Computed values

monoclinic ZrTi5N6 (C2/m, No. 12) by SCAN -> mean density of states in a window of roughly ±0.4 eV centred on E_F 0.410 states/eV per atom
rhombohedral Ag2HfMoO6 (R-3, No. 148) by PET-OMAD-S (machine-learned potential) (remark: without LO-TO splitting) -> ω_max(Γ) 835 cm-1
rhombohedral GeBiSbTe4 (R-3m, No. 166) by r2SCAN+rVV10 -> calculated energy gap 0.58 eV [experimental value: band gap 0.2 eV (trigonal)]
GeSi5 (I-4m2) by DFT-LDA -> cell volume per atom 19.9 Å³/atom